Relaxed structures from a DFT study of these cases:
- an O vacancy with added 2 H near the interface of Al2O3 on Al0.25Ga0.75N(0001)
- an O vacancy near the interface of Al2O3 on Al0.25Ga0.75N(0001)

They can include metastable forms and reference structures, such as a clean host or a free molecule. Learned potentials proposed many of the starting structures, and made any amorphous part.

A periodic cell (Al71Ga56H6N75O78, charge +2), relaxed in r2SCAN:
286
Lattice="11.4785 0 0 -0.4415 11.47 0 -0.3357 -0.4538 23.5157" pbc="T T T"
N 3.495 0.896 0.022
N 5.581 3.188 0.038
N 2.527 4.007 0.13
N 10.95 4.799 0.134
N 7.842 5.501 0.064
N 0.803 10.096 0.062
N 0.355 1.688 0.205
N 8.719 2.404 0.154
N 4.711 6.298 0.201
N 6.92 8.598 0.189
N 6.536 0.17 0.324
N 1.733 7.085 0.284
N 10.042 7.849 0.325
N 3.949 9.336 0.262
N 9.116 10.926 0.336
Al 5.178 1.468 0.736
Ga 2.18 2.186 0.733
Ga 7.349 3.727 0.696
Ga 10.471 3.007 0.761
Ga 4.323 4.471 0.772
Ga 1.221 5.26 0.822
Ga 9.566 6.008 0.819
Ga 6.539 6.768 0.786
Ga 2.565 10.632 0.767
Ga 10.957 11.344 0.814
Al 8.283 0.725 0.889
Al 3.484 7.578 0.851
Ga 0.354 8.357 0.857
Ga 8.666 9.096 0.906
Al 5.667 9.842 0.871
N 5.168 1.398 2.681
N 2.149 2.171 2.708
N 10.509 2.97 2.714
N 7.393 3.728 2.696
N 4.312 4.492 2.733
N 6.518 6.799 2.743
N 3.393 7.561 2.74
N 2.549 10.671 2.729
N 8.236 0.684 2.769
N 1.236 5.304 2.773
N 9.606 6.016 2.772
N 0.388 8.307 2.801
N 8.72 9.091 2.823
N 5.656 9.894 2.757
N 10.944 11.372 2.758
Al 6.498 0.186 3.345
Al 3.44 0.935 3.34
Ga 5.635 3.197 3.329
Ga 2.547 3.976 3.349
Ga 0.361 1.7 3.356
Ga 8.729 2.476 3.361
Ga 10.943 4.747 3.384
Ga 7.826 5.503 3.363
Ga 4.747 6.284 3.356
Al 1.679 7.046 3.381
Ga 10.062 7.808 3.388
Ga 6.947 8.58 3.41
Ga 3.865 9.364 3.352
Ga 0.805 10.116 3.397
Ga 9.158 10.891 3.397
N 6.514 0.176 5.25
N 3.403 0.895 5.262
N 0.31 1.72 5.32
N 8.779 2.473 5.327
N 5.642 3.213 5.296
N 2.545 3.974 5.31
N 7.807 5.54 5.323
N 4.79 6.311 5.32
N 1.663 7.033 5.286
N 10.026 7.834 5.347
N 3.834 9.382 5.312
N 0.822 10.124 5.348
N 10.921 4.702 5.351
N 6.982 8.558 5.367
N 9.164 10.832 5.359
Ga 11.385 -0.084 5.949
Ga 8.276 0.677 5.922
Ga 5.172 1.427 5.904
Ga 2.096 2.188 5.943
Al 10.501 2.953 5.948
Ga 7.413 3.731 5.925
Ga 4.319 4.508 5.9
Ga 1.218 5.248 5.943
Ga 9.599 6.019 5.924
Al 6.525 6.8 5.907
Ga 3.428 7.575 5.92
Ga 0.341 8.325 5.926
Al 8.723 9.079 5.937
Ga 5.628 9.865 5.913
Al 2.546 10.631 5.921
N 6.527 6.798 7.799
N 2.56 10.607 7.831
N -0.063 -0.058 7.916
N 8.274 0.696 7.894
N 5.159 1.437 7.867
N 2.059 2.222 7.934
N 10.499 2.894 7.87
N 7.442 3.696 7.892
N 4.276 4.498 7.858
N 1.248 5.213 7.931
N 9.612 6.001 7.881
N 3.432 7.613 7.894
N 0.341 8.31 7.885
N 8.734 9.083 7.853
N 5.575 9.87 7.874
Ga 5.631 3.225 8.435
Ga 4.776 6.298 8.435
Ga 6.927 8.592 8.446
Ga 6.495 0.18 8.508
Ga 3.394 0.92 8.507
Al 0.333 1.676 8.535
Al 8.75 2.434 8.459
Al 2.574 3.964 8.476
Ga 10.909 4.706 8.498
Ga 7.825 5.528 8.484
Ga 1.663 7.038 8.477
Ga 10.059 7.78 8.484
Al 3.847 9.381 8.456
Ga 0.8 10.091 8.517
Ga 9.191 10.885 8.473
N 8.787 2.429 10.356
N 5.613 3.259 10.387
N 2.662 3.975 10.397
N 7.794 5.538 10.439
N 4.784 6.299 10.386
N 6.891 8.679 10.395
N 3.834 9.408 10.373
N 9.212 10.861 10.437
N 6.443 0.188 10.499
N 3.369 0.884 10.499
N 0.308 1.654 10.498
N 10.885 4.681 10.493
N 1.668 7.018 10.47
N 10.056 7.752 10.47
N 0.843 10.035 10.492
Ga 3.463 7.582 10.846
Ga 8.711 9.077 10.832
Ga 7.427 3.702 10.876
Ga 1.243 5.187 10.897
Ga 5.115 1.514 11.031
Al 10.472 2.904 11.031
Al 4.396 4.56 10.964
Al 5.564 9.892 11.004
Ga 8.273 0.656 11.06
Ga 2.083 2.223 11.058
Ga 9.538 5.984 11.127
Ga 0.336 8.261 11.13
Al 2.533 10.598 11.095
Ga -0.066 -0.213 11.18
Ga 6.492 6.87 11.212
H 8.334 0.535 12.603
O 7.408 3.326 12.722
O 4.835 4.775 12.712
O 1.246 4.989 12.743
O 3.692 7.446 12.829
O 8.833 8.913 12.793
O 5.26 9.812 12.764
O 4.725 2.074 12.899
O 10.443 2.954 12.861
O 2.552 10.728 12.906
O 1.871 2.427 12.985
O 9.011 6.161 13.007
O -0.276 10.625 12.992
O 0.297 7.857 13.055
H 8.53 9.761 13.158
Al 7.81 7.433 13.325
H 2.941 7.89 13.259
Al 5.793 3.392 13.528
Al 8.831 2.851 13.72
Al 0.524 3.563 13.672
Al 0.816 6.332 13.813
Al 5.169 8.298 13.817
Al 4.103 10.768 13.865
Al 3.301 2.265 14.011
Al 3.957 5.661 14.015
Al 10.732 9.069 14.131
Al 1.116 11.162 14.143
O 8.681 1.3 14.613
O -0.369 5.255 14.555
O 6.919 8.473 14.615
O 2.379 6.225 14.713
O 5.578 0.363 14.805
O 4.004 3.853 14.816
Al 9.362 5.754 14.797
O 5.103 6.739 14.827
O 3.145 0.72 14.945
O 4.123 9.298 14.906
O 0.426 0.789 15.021
O 9.003 3.968 15.015
O 9.91 7.613 15.049
O 9.415 10.172 14.983
O 6.583 2.946 15.082
O 0.77 9.666 15.147
Al 10.154 0.429 15.237
O 7.52 5.875 15.349
Al 7.048 1.098 15.419
O 0.905 3.332 15.399
Al 7.987 9.494 15.783
Al 6.515 7.183 16.006
Al 7.504 4.157 16.136
Al -0.143 4.707 16.322
Al 4.546 0.772 16.351
O 7.267 10.961 16.368
Al 0.554 1.911 16.543
Al 2.274 6.385 16.498
Al 4.355 3.952 16.603
Al 3.988 9.046 16.641
O 10.311 1.25 16.761
O 9.686 5.678 16.769
O 2.465 8.125 16.778
Al 0.983 9.187 16.832
O 0.641 6.159 16.863
Al 9.746 7.474 16.918
O 8.001 8.093 16.85
O 6.188 1.335 17.019
O 3.848 2.32 17.051
O 5.948 4.544 17.191
O 5.305 7.926 17.175
O 3.245 5.166 17.303
O 10.793 8.878 17.318
O 3.952 10.7 17.293
O -0.227 3.384 17.52
O 8.469 3.688 17.627
Al 7.187 0.259 17.91
O 1.541 1.314 17.947
Al 9.603 2.375 17.93
O 1.584 9.853 18.393
Al 9.07 5.241 18.535
O 8.493 1.099 18.625
Al 3.268 2.26 18.757
O 9.744 7.134 18.811
Al 5.081 7.594 18.936
Al 10.273 9.239 19.013
Al 1.526 -0.047 19.129
Al 5.895 4.579 19.06
O 5.9 10.714 19.076
O 2.091 3.6 19.169
O 3.754 8.755 19.193
O 8.665 10.03 19.179
Al 4.085 10.606 19.237
O -0.63 10.948 19.22
Al 0.264 3.388 19.329
Al 2.931 5.224 19.268
O 4.65 5.94 19.298
O 1.694 6.574 19.329
O 10.648 4.864 19.427
O 3.409 0.571 19.457
O 10.553 2.076 19.465
O 4.769 3.226 19.466
Al 1.956 8.379 19.528
Al 9.841 0.411 19.575
O 7.54 5.133 19.557
Al -0.181 6.579 19.679
Al 7.104 9.626 19.741
O 6.511 8.025 19.782
O 0.128 8.432 19.946
O 1.597 -0.321 21.03
O 6.708 2.016 21.196
O 0.543 3.555 21.205
O 3.039 5.045 21.169
O 3.979 10.541 21.178
O 9.276 0.534 21.289
O 2.063 8.603 21.335
O 3.414 2.229 21.432
Al 5.221 2.865 21.43
O 5.788 4.688 21.392
O 10.8 6.28 21.436
O 8.938 3.775 21.468
Al 7.592 5.053 21.517
O 7.229 9.685 21.503
Al 3.189 0.403 21.569
O 8.015 6.85 21.596
O 4.82 7.575 21.578
O 10.014 9.204 21.597
Al 0.482 9.534 21.634
Al 8.32 2.048 21.775
Al 2.232 3.566 21.77
Al 10.59 4.466 21.753
Al 6.624 7.998 21.763
Al 4.465 5.825 21.852
Al 3.675 8.938 21.923
Al 9.626 7.463 22.015
Al 8.744 10.403 22.038
H 0.014 1.21 22.699
H 6.232 -0.303 22.814
H 1.362 6.647 22.778

A periodic cell (Al71Ga56H6N75O78, charge +2), relaxed in r2SCAN:
286
Lattice="11.4785 0 0 -0.4415 11.47 0 -0.3357 -0.4538 23.5157" pbc="T T T"
N 3.5 0.905 0.017
N 5.589 3.194 0.036
N 2.535 4.013 0.125
N 10.958 4.801 0.137
N 7.852 5.505 0.067
N 0.809 10.101 0.062
N 0.36 1.69 0.207
N 8.726 2.407 0.158
N 4.716 6.304 0.205
N 6.924 8.6 0.191
N 6.541 0.172 0.326
N 1.739 7.089 0.283
N 10.049 7.852 0.325
N 3.952 9.341 0.263
N 9.122 10.928 0.343
Al 5.184 1.472 0.736
Ga 2.184 2.191 0.732
Ga 7.357 3.73 0.7
Ga 10.478 3.008 0.766
Ga 4.329 4.475 0.774
Ga 1.229 5.263 0.824
Ga 9.575 6.01 0.823
Ga 6.546 6.77 0.79
Ga 2.57 10.638 0.767
Ga 10.964 11.346 0.82
Al 8.287 0.726 0.893
Al 3.488 7.583 0.855
Ga 0.36 8.361 0.859
Ga 8.672 9.096 0.909
Al 5.671 9.844 0.874
N 5.17 1.395 2.681
N 2.15 2.169 2.707
N 10.511 2.967 2.718
N 7.396 3.725 2.696
N 4.314 4.49 2.732
N 6.521 6.796 2.745
N 3.395 7.559 2.741
N 2.55 10.669 2.728
N 8.237 0.681 2.773
N 1.238 5.302 2.773
N 9.609 6.013 2.775
N 0.391 8.305 2.802
N 8.721 9.087 2.826
N 5.657 9.891 2.76
N 10.946 11.369 2.763
Al 3.44 0.932 3.34
Ga 5.636 3.195 3.33
Al 6.498 0.181 3.35
Ga 0.362 1.696 3.361
Ga 8.73 2.473 3.364
Ga 2.548 3.973 3.352
Ga 10.946 4.743 3.389
Ga 7.829 5.499 3.368
Ga 4.748 6.282 3.358
Al 1.68 7.043 3.383
Ga 10.065 7.804 3.392
Ga 6.947 8.576 3.415
Ga 3.866 9.362 3.356
Ga 0.806 10.113 3.402
Ga 9.159 10.886 3.401
N 6.51 0.165 5.258
N 3.396 0.885 5.261
N 0.303 1.71 5.324
N 8.775 2.463 5.328
N 5.64 3.207 5.294
N 2.541 3.965 5.309
N 7.804 5.529 5.325
N 4.787 6.303 5.319
N 1.661 7.025 5.285
N 10.024 7.825 5.349
N 3.832 9.374 5.314
N 10.919 4.691 5.355
N 6.978 8.548 5.372
N 0.818 10.115 5.353
N 9.16 10.822 5.361
Ga 8.276 0.668 5.925
Ga 5.165 1.422 5.899
Ga 2.09 2.179 5.943
Ga 7.411 3.72 5.931
Ga 4.315 4.5 5.901
Ga 1.216 5.241 5.948
Ga 9.596 6.01 5.927
Al 6.521 6.788 5.912
Ga 3.426 7.565 5.923
Ga 0.34 8.313 5.933
Al 8.72 9.068 5.94
Ga 5.623 9.852 5.923
Al 2.543 10.621 5.925
Ga 11.378 -0.095 5.957
Al 10.494 2.943 5.956
N 6.524 6.778 7.802
N 2.553 10.59 7.835
N -0.079 -0.075 7.927
N 8.271 0.682 7.898
N 5.144 1.43 7.857
N 2.045 2.207 7.931
N 10.483 2.877 7.879
N 7.436 3.674 7.898
N 4.267 4.485 7.852
N 1.244 5.204 7.932
N 9.606 5.987 7.879
N 3.43 7.6 7.89
N 0.339 8.293 7.89
N 8.726 9.066 7.853
N 5.567 9.849 7.894
Ga 5.62 3.217 8.438
Ga 4.768 6.284 8.447
Ga 6.483 0.181 8.48
Ga 3.382 0.907 8.504
Al 0.32 1.662 8.538
Al 8.738 2.415 8.482
Al 2.567 3.949 8.472
Ga 10.902 4.694 8.495
Ga 7.822 5.507 8.49
Ga 1.672 7.027 8.495
Ga 10.053 7.766 8.489
Ga 6.93 8.564 8.453
Al 3.829 9.356 8.466
Ga 0.791 10.074 8.517
Ga 9.174 10.858 8.486
N 8.763 2.389 10.399
N 5.595 3.243 10.387
N 2.649 3.951 10.387
N 7.799 5.505 10.435
N 4.783 6.272 10.377
N 6.881 8.65 10.415
N 3.819 9.395 10.399
N 6.418 0.184 10.46
N 3.35 0.869 10.491
N 0.289 1.636 10.502
N 10.88 4.657 10.479
N 1.684 7.007 10.482
N 10.052 7.733 10.463
N 0.828 10.02 10.49
N 9.18 10.821 10.456
Ga 7.399 3.686 10.904
Ga 1.236 5.174 10.875
Ga 8.703 9.025 10.895
Al 5.552 9.886 10.87
Ga 5.092 1.504 11.026
Al 10.459 2.892 11.043
Al 4.377 4.545 10.963
Ga 3.483 7.56 10.956
Ga 8.24 0.609 11.066
Ga 2.067 2.208 11.056
Ga 9.542 5.963 11.126
Ga 0.335 8.237 11.126
Al 2.509 10.59 11.095
Ga 6.487 6.821 11.241
Ga -0.534 11.236 11.153
H 8.13 0.314 12.61
O 7.338 3.325 12.748
O 4.755 4.756 12.73
O 1.236 4.985 12.715
O 3.886 7.492 12.797
O 8.807 8.784 12.848
O 5.32 9.989 12.765
O 4.711 2.001 12.891
O 10.421 2.971 12.871
O 2.483 10.771 12.909
O 1.856 2.413 12.985
O 9.07 6.107 12.981
O 0.242 7.838 13.025
O -0.357 10.59 12.963
H 6.096 10.472 13.105
H 8.488 9.625 13.214
Al 7.712 7.211 13.435
Al 5.697 3.378 13.606
Al 8.793 2.896 13.724
Al 0.524 3.576 13.665
Al 3.955 5.966 13.8
Al 0.852 6.351 13.773
Al 5.049 8.352 13.88
Al 3.283 2.248 14.01
Al 3.895 10.962 14.025
Al 10.662 9.012 14.091
Al 1.005 11.087 14.083
O 8.697 1.313 14.574
O -0.315 5.253 14.558
O 6.819 8.571 14.602
O 2.399 6.202 14.672
O 5.632 0.38 14.83
O 4.122 3.645 14.825
Al 9.437 5.782 14.763
O 5.062 6.793 14.898
O 4.08 9.421 14.926
O 3.21 0.694 14.97
O 0.428 0.765 15.001
O 9.005 4.021 15.014
O 9.383 10.164 14.967
O 6.659 2.953 15.103
O 7.547 6.056 15.104
O 9.956 7.593 15.066
O 0.721 9.629 15.117
Al 10.147 0.422 15.214
Al 7.09 1.134 15.445
O 0.92 3.309 15.389
Al 7.946 9.522 15.769
Al 6.493 7.241 15.99
Al 7.552 4.163 16.137
Al -0.104 4.7 16.314
Al 4.603 0.825 16.418
Al 2.308 6.379 16.45
O 7.297 11.005 16.389
Al 0.561 1.897 16.53
Al 4.388 3.956 16.571
O 10.309 1.261 16.733
O 2.472 8.127 16.75
Al 3.973 9.091 16.665
O 9.652 5.69 16.756
O 7.987 8.102 16.816
Al 0.967 9.166 16.803
O 0.676 6.144 16.862
Al 9.732 7.486 16.911
O 6.234 1.377 17.055
O 3.884 2.34 17.111
O 6.001 4.621 17.139
O 5.312 7.992 17.184
O 3.275 5.165 17.276
O 10.782 8.883 17.317
O 3.982 10.741 17.327
O -0.213 3.384 17.513
O 8.488 3.687 17.631
Al 7.218 0.281 17.939
O 1.541 1.301 17.922
Al 9.633 2.379 17.932
O 1.582 9.85 18.362
Al 9.089 5.252 18.536
O 8.526 1.117 18.647
Al 3.321 2.291 18.807
O 9.746 7.134 18.804
Al 5.087 7.623 18.934
Al 5.921 4.616 19.041
Al 10.282 9.251 19.009
Al 1.539 -0.044 19.106
O 5.923 10.739 19.099
O 2.114 3.612 19.167
Al 2.946 5.244 19.249
O 3.757 8.78 19.189
O 8.675 10.037 19.18
O -0.617 10.953 19.221
Al 0.288 3.399 19.324
O 4.666 5.961 19.271
O 1.707 6.587 19.325
Al 4.109 10.627 19.258
O 10.67 4.873 19.412
O 3.418 0.584 19.466
O 10.589 2.081 19.465
O 4.816 3.257 19.47
Al 1.959 8.393 19.517
Al 9.868 0.423 19.59
O 7.559 5.146 19.555
Al -0.17 6.587 19.673
O 6.519 8.039 19.785
Al 7.119 9.636 19.753
O 0.133 8.437 19.939
O 1.609 -0.316 21.02
O 6.723 2.026 21.2
O 0.56 3.574 21.2
O 3.058 5.061 21.158
O 3.992 10.552 21.185
O 9.296 0.541 21.3
O 2.07 8.614 21.327
O 3.431 2.248 21.412
Al 5.246 2.887 21.439
O 5.803 4.711 21.402
O 10.805 6.284 21.43
O 8.952 3.782 21.466
Al 7.606 5.062 21.524
O 7.242 9.69 21.512
Al 3.195 0.415 21.565
O 8.023 6.859 21.596
O 4.826 7.585 21.575
O 10.025 9.21 21.599
Al 0.491 9.543 21.633
Al 8.334 2.055 21.781
Al 2.248 3.584 21.766
Al 10.603 4.472 21.759
Al 6.631 8.004 21.768
Al 4.474 5.838 21.86
Al 3.678 8.946 21.924
Al 9.636 7.469 22.016
Al 8.757 10.409 22.046
H 0.017 1.21 22.701
H 6.238 -0.302 22.816
H 1.367 6.651 22.778

A periodic cell (Al71Ga56H6N75O78, charge +4), relaxed in HSE06:
286
Lattice="11.4785 0 0 -0.4415 11.47 0 -0.3357 -0.4538 23.5157" pbc="T T T"
N 5.585 3.211 0.028
N 2.54 4.025 0.128
N 7.857 5.525 0.064
N 6.932 8.635 0.147
N 0.798 10.105 0.051
N 0.36 1.699 0.218
N 8.725 2.425 0.189
N 10.961 4.805 0.152
N 4.721 6.32 0.212
N 6.541 0.184 0.31
N 1.739 7.098 0.292
N 10.045 7.862 0.334
N 3.947 9.347 0.258
N 9.118 10.933 0.35
Al 5.178 1.477 0.723
Ga 2.185 2.199 0.733
Ga 7.356 3.754 0.715
Ga 10.484 3.014 0.789
Ga 4.329 4.493 0.782
Ga 1.233 5.276 0.834
Ga 9.576 6.018 0.836
Ga 6.552 6.801 0.779
Ga 2.566 10.647 0.758
Ga 10.966 11.355 0.83
Al 8.282 0.735 0.902
Al 3.488 7.593 0.866
Ga 0.361 8.368 0.867
Ga 8.666 9.106 0.917
Al 5.669 9.857 0.861
N 5.171 1.401 2.665
N 2.154 2.176 2.701
N 10.516 2.975 2.729
N 7.396 3.742 2.701
N 4.318 4.501 2.733
N 6.526 6.814 2.737
N 3.4 7.568 2.75
N 5.662 9.895 2.748
N 2.549 10.675 2.716
N 8.239 0.687 2.774
N 1.24 5.309 2.776
N 9.609 6.022 2.783
N 0.391 8.314 2.804
N 8.719 9.093 2.828
N 10.948 11.372 2.763
Al 6.5 0.185 3.342
Al 3.442 0.936 3.33
Ga 5.636 3.197 3.317
Ga 2.55 3.979 3.344
Ga 3.87 9.376 3.347
Ga 0.367 1.698 3.36
Ga 8.732 2.48 3.358
Ga 10.949 4.753 3.39
Ga 7.827 5.517 3.372
Ga 4.758 6.294 3.358
Al 1.681 7.052 3.383
Ga 10.067 7.815 3.395
Ga 6.949 8.587 3.42
Ga 0.81 10.119 3.405
Ga 9.161 10.891 3.401
N 3.403 0.888 5.249
N 6.519 0.164 5.25
N 0.31 1.709 5.318
N 8.779 2.466 5.319
N 5.643 3.203 5.276
N 2.543 3.966 5.298
N 7.806 5.543 5.341
N 4.799 6.309 5.331
N 1.662 7.032 5.285
N 3.845 9.384 5.307
N 10.925 4.702 5.352
N 10.03 7.836 5.354
N 6.984 8.554 5.383
N 0.823 10.118 5.355
N 9.168 10.824 5.357
Ga 8.287 0.667 5.917
Ga 5.171 1.417 5.882
Ga 2.094 2.178 5.926
Al 10.502 2.946 5.932
Ga 7.41 3.716 5.898
Ga 4.318 4.49 5.868
Ga 1.226 5.244 5.933
Ga 9.61 6.023 5.917
Al 6.528 6.804 5.928
Ga 3.426 7.581 5.898
Ga 0.343 8.32 5.937
Al 8.728 9.079 5.941
Ga 5.631 9.859 5.921
Al 2.551 10.624 5.915
Ga 11.381 -0.093 5.957
N 5.156 1.423 7.84
N 10.496 2.886 7.85
N 4.267 4.465 7.822
N 2.569 10.586 7.823
N -0.076 -0.079 7.928
N 8.289 0.678 7.886
N 2.054 2.199 7.912
N 7.431 3.669 7.866
N 1.258 5.205 7.923
N 9.625 6.001 7.88
N 6.529 6.797 7.866
N 3.429 7.609 7.868
N 0.338 8.292 7.906
N 8.732 9.078 7.864
N 5.59 9.852 7.904
Al 8.752 2.419 8.432
Ga 5.619 3.203 8.411
Al 2.568 3.934 8.447
Ga 7.859 5.47 8.405
Ga 4.716 6.261 8.357
Ga 6.504 0.19 8.477
Ga 3.395 0.901 8.481
Al 0.325 1.665 8.51
Ga 10.922 4.688 8.463
Ga 1.681 7.026 8.475
Ga 10.044 7.789 8.508
Ga 6.962 8.625 8.461
Al 3.848 9.361 8.462
Ga 0.808 10.083 8.503
Ga 9.184 10.86 8.521
N 8.772 2.438 10.324
N 4.742 6.23 10.319
N 6.466 0.198 10.438
N 5.594 3.229 10.368
N 2.651 3.934 10.369
N 7.817 5.484 10.407
N 3.843 9.383 10.384
N 3.369 0.863 10.461
N 0.291 1.65 10.469
N 10.889 4.665 10.453
N 1.726 6.987 10.48
N 10.045 7.751 10.494
N 0.844 10.025 10.476
N 9.181 10.818 10.491
Ga 6.498 6.801 10.649
N 6.91 8.643 10.574
Ga 7.389 3.642 10.872
Ga 1.248 5.154 10.851
Ga 3.512 7.573 10.942
Ga 8.277 0.665 11.049
Ga 5.114 1.474 11.005
Ga 2.073 2.184 11.017
Al 10.45 2.896 11.008
Al 4.367 4.5 10.952
Ga 0.371 8.232 11.045
Al 5.547 9.955 10.988
Ga -0.074 -0.202 11.125
Ga 9.575 5.974 11.054
Al 2.531 10.592 11.093
Ga 8.759 9.062 11.176
H 8.261 0.764 12.589
O 4.715 4.712 12.734
O 1.205 4.925 12.695
O 5.195 10.143 12.724
O 10.383 2.926 12.838
O 7.328 3.445 12.75
H 8.1 5.383 12.808
O 4.142 7.425 12.792
O 4.743 1.938 12.879
O 8.908 5.899 12.935
O 2.514 10.822 12.883
O 1.849 2.358 12.961
O 0.324 7.833 12.962
O 9.163 8.993 13.016
O -0.248 10.728 12.95
Al 5.681 3.334 13.631
Al 0.487 3.497 13.6
Al 5.11 8.647 13.636
Al 8.742 2.823 13.731
Al 0.795 6.305 13.709
Al 3.923 5.94 13.762
Al 10.855 9.141 13.82
Al 4.016 10.991 13.919
Al 3.293 2.182 13.96
Al 1.547 -0.236 14.102
O 6.678 8.146 14.21
O 11.046 5.31 14.49
O 8.636 1.262 14.61
O 2.355 6.25 14.597
Al 8.41 8.637 14.577
O 4.104 3.512 14.842
Al 9.248 5.727 14.785
O 3.123 0.669 14.936
O 4.135 9.411 14.886
O 5.55 0.425 14.98
O 0.37 0.798 15.013
O 9.004 3.94 15.03
O 9.876 7.571 15.031
O 6.671 2.909 15.087
O 0.742 9.703 15.052
Al 10.102 0.452 15.218
O 4.945 6.339 15.175
O 0.816 3.332 15.341
O 9.285 10.184 15.307
O 7.501 5.832 15.509
Al 7.048 1.127 15.556
Al 6.495 7.255 15.826
H 4.521 6.12 16.021
Al 7.468 4.132 16.181
Al -0.208 4.648 16.198
O 7.839 8.354 16.344
Al 2.214 6.461 16.374
Al 4.52 0.833 16.471
Al 0.51 1.891 16.526
Al 4.282 3.859 16.592
Al 4.008 9.109 16.607
O 7.721 -0.238 16.664
O 0.525 6.296 16.683
O 2.458 8.189 16.693
O 10.246 1.273 16.76
O 9.712 5.601 16.751
Al 10.384 7.238 16.827
Al 1.036 9.328 16.75
Al 8.367 9.914 16.855
O 3.207 5.231 17.141
O 5.288 7.939 17.106
O 6.106 1.506 17.158
O 3.728 2.302 17.214
O 5.878 4.426 17.215
O 10.868 8.906 17.247
O 3.94 10.722 17.341
O -0.189 3.413 17.5
O 8.466 3.667 17.658
O 1.361 1.177 17.897
Al 9.649 2.409 17.953
Al 7.104 0.552 18.153
O 1.549 9.865 18.389
Al 9.079 5.24 18.497
O 8.552 9.717 18.635
O 9.868 7.166 18.688
O 8.569 1.148 18.824
Al 5.057 7.592 18.864
Al 3.426 2.316 18.989
Al 5.925 4.586 19.041
Al 10.278 9.12 18.96
Al 1.44 -0.063 19.123
O 2.164 3.639 19.141
O 4.641 5.929 19.209
O 3.737 8.75 19.154
O 5.888 10.799 19.154
Al 0.341 3.487 19.298
Al 2.933 5.281 19.268
O 1.673 6.587 19.254
Al 4.059 10.606 19.256
O 10.692 10.869 19.288
O 10.671 4.909 19.377
O 3.373 0.574 19.481
O 10.663 2.179 19.485
O 7.562 5.173 19.53
Al 1.949 8.398 19.506
O 4.895 3.214 19.566
Al 7.099 9.621 19.628
Al 9.985 0.624 19.737
Al -0.167 6.581 19.724
O 6.471 8.042 19.723
O 0.135 8.422 19.949
O 1.545 -0.314 21.004
O 6.734 2.011 21.226
O 0.584 3.66 21.177
O 3.065 5.096 21.153
O 3.943 10.535 21.169
O 2.059 8.603 21.313
O 9.342 0.568 21.37
O 3.395 2.262 21.359
O 5.815 4.737 21.404
O 10.773 6.285 21.438
O 7.347 9.688 21.363
Al 3.158 0.409 21.543
Al 5.272 2.898 21.484
O 8.953 3.791 21.47
Al 7.61 5.084 21.527
O 8.018 6.879 21.562
O 4.831 7.594 21.559
O 10.004 9.201 21.558
Al 0.478 9.533 21.632
Al 6.635 8.031 21.719
Al 8.324 2.082 21.836
Al 2.254 3.62 21.782
Al 10.601 4.475 21.79
Al 4.487 5.854 21.877
Al 3.665 8.936 21.923
Al 9.615 7.475 22.038
Al 8.777 10.412 22.069
H 0.012 1.214 22.716
H 6.237 -0.277 22.802
H 1.38 6.665 22.789
N 3.156 0.461 23.509
